DFT results

Within hybrid DFT (HSE06), GaZnAgS₃ (space group Cm) (under biaxial strain of +2% in the (001) plane) is found to have a computed bandgap of 1.9 eV.

Within hybrid DFT (HSE06), Zr₂STe₃ (space group Pm) (at the lattice parameters of Ti₂STe₃) is found to have a computed bandgap of 0.0 eV.

Within r2SCAN+rVV10, BiSn₂Ag₆Au₃ (space group P3m1) is found to have a computed bandgap of 0.0 eV.

GaFeMn (space group Pnma) was studied in hybrid DFT (HSE06), where its computed bandgap equals 0.0 eV.